Computed values

NiPS (space group P213) / r2SCAN (remark: the magnetic order is undecided) / net moment: 0.19 μB per atom
Na<sub>3</sub>SeF (space group Pm-3m, cubic) / HSE06 / calculated least direct gap: 3.45 eV
LiBiOI<sub>2</sub> (space group P4/nmm, tetragonal) / an optimally tuned hybrid (PBE-based) / tuned share of exact exchange at short range: 34.6 % / spread of the Wannier function that it's tuned on: 3.21 Å²
Cs2AgGaF6 (space group Fm-3m) / HSE06 / calculated least direct gap: 4.88 eV
K<sub>4</sub>Ge(P<sub>2</sub>S<sub>6</sub>)<sub>2</sub> (space group C2/c, monoclinic) / r2SCAN+rVV10 / lowest optical vibration at Γ: 27 cm⁻¹ / highest vibration at Γ, with the longitudinal shift: 692 cm⁻¹
Lu<sub>2</sub>NH<sub>2</sub> (space group P-3m1, trigonal) / r2SCAN / net moment: 0.00 μB per atom
LiIrGa (space group P6<sub>3</sub>/mmc, hexagonal) / r2SCAN / volume: 12.8 Å³ per atom
BaSrNb<sub>2</sub>O<sub>6</sub> (space group P4/mmm, tetragonal) / r2SCAN / volume: 13.5 Å³ per atom
RhZn<sub>2</sub> (space group I4/mmm, tetragonal) / r2SCAN / density: 9.61 g/cm³ / cohesive energy: 3.17 eV/atom / states at Fermi level: 0.244 per eV per atom
cubic columbium carbide / r2SCAN / share of sunlight that a flat surface absorbs: 38 % / plasmonic quality −ε1/ε2 at 633 nm: 0.20 / reflectance at 633 nm: 47 % / contrast of the reflectance between polarisations at 633 nm: 0 points / ratio of the second-greatest to the greatest of the three principal plasma energies: 1
Sr<sub>7</sub>Ge<sub>2</sub>Te<sub>2</sub>S<sub>7</sub> (space group P3m1, trigonal) / r2SCAN / energy of formation: -1.89 eV per atom
HfSiSe (space group P4/nmm) / rev-vdW-DF2 / calculated band gap: 0.00 eV
In<sub>3</sub>Te<sub>4</sub>I (space group Cm, monoclinic) / r2SCAN+rVV10 / energy of formation: -0.45 eV per atom
RbHI2 (space group C2/m) / r2SCAN+rVV10 / net moment: 0.00 μB per atom
ZrSn (space group F-43m, cubic) / r2SCAN+rVV10 / calculated Kane energy of the transition across the least direct gap: 0.00 eV
MgBeSiO<sub>4</sub> (space group I-4, tetragonal) / r2SCAN, static, by perturbation theory / powder's static d: 0.06 pm/V / largest static d for like polarisations: 0.09 pm/V